{"compound": "clean (0001) surface of ruthenium", "system": "reaction Ru(tmm)(CO)3 → Ru(tmm)(CO)2* + CO* (Ru(tmm)(CO)3 = tricarbonyl(trimethylenemethane)ruthenium) at a full inhibitor layer of C6H6 (bound by C6H6 → C6H6*; 2.5 per nm²), less one molecule per cell,, at a gas pressure of 10 Pa, in a 1.57 nm² simulation cell", "method": "transition-state theory on optB88-vdW//r2SCAN+rVV10", "remark": "not checked against measurements; the product can fall back, so it assumes a further step that takes 1 s; with estimated vibrations", "log10 of the net rate per site in s⁻¹, ignoring competing reactions (150 °C)": 3.4, "log10 of the net rate per site in s⁻¹, ignoring competing reactions (250 °C)": 2.8, "log10 of the net rate per site in s⁻¹, ignoring competing reactions (350 °C)": 2.4}
{"compound": "amorphous Si3N4 with 4.3 NH2 and 4.3 NH per 100 Å² of surface", "system": "reaction [C5HF6O2]* + Hf(NMe2)4 → NMe2* + [C5HF6O2]Hf(NMe2)3 (Hf(NMe2)4 = tetrakis(dimethylamido)hafnium) at a full inhibitor layer of hexafluoroacetylacetone (enol) (bound by Hhfac + NH2* → C5HO2F6* + NH3; 1.7 per nm²), less one molecule per cell,, at a gas pressure of 10 Pa, in a 1.16 nm² simulation cell", "method": "transition-state theory on HSE06-D3(BJ)//r2SCAN+rVV10", "remark": "not checked against measurements; from a constrained structure, not a true saddle; its edge-sharing tetrahedra may be unusually reactive; one patch of a glass that a learned potential made; the slab has a lower form; with estimated vibrations", "log10 of the net rate per site in s⁻¹, ignoring competing reactions (150 °C)": -27.1, "log10 of the net rate per site in s⁻¹, ignoring competing reactions (250 °C)": -22.8, "log10 of the net rate per site in s⁻¹, ignoring competing reactions (350 °C)": -19.8}
{"compound": "bare Cu(111)", "system": "reaction C2H5S* + H2 → EtSH + H* at a full inhibitor layer of ethanethiol (bound by EtSH → C2H5S* + ½ H2; 6.1 per nm²), 1.48 nm² cell, gas at 10 Pa", "method": "transition-state theory on optB88-vdW//r2SCAN+rVV10", "remark": "r2SCAN+rVV10 missed its lab check on layers' densities and losses; a higher saddle may lie on the way", "log10 of the net rate per site in s⁻¹, ignoring competing reactions (150 °C)": -9.1, "log10 of the net rate per site in s⁻¹, ignoring competing reactions (250 °C)": -6.8, "log10 of the net rate per site in s⁻¹, ignoring competing reactions (350 °C)": -5.2, "log10 of the net rate per site in s⁻¹, ignoring competing reactions (450 °C)": -4.1}
{"compound": "clean (110) surface of molybdenum", "system": "reaction MoCl5 → MoCl4* + Cl* at a full inhibitor layer of imidazole (bound by imidazole → C3H3N2* + ½ H2; 5.9 per nm²), less one molecule per cell,, at a gas pressure of 10 Pa, in a 1.54 nm² simulation cell", "method": "transition-state theory on rev-vdW-DF2//r2SCAN+rVV10", "remark": "not checked against measurements; each molecule is taken to wait as the bound ion; the adsorbed precursor is ionized, so this holds only at about one per cell; the product can fall back, so it assumes a further step that takes 1 s; with estimated vibrations", "log10 of the net rate per site in s⁻¹, ignoring competing reactions (250 °C)": -2.6, "log10 of the net rate per site in s⁻¹, ignoring competing reactions (400 °C)": -2.3, "log10 of the net rate per site in s⁻¹, ignoring competing reactions (550 °C)": -2.1}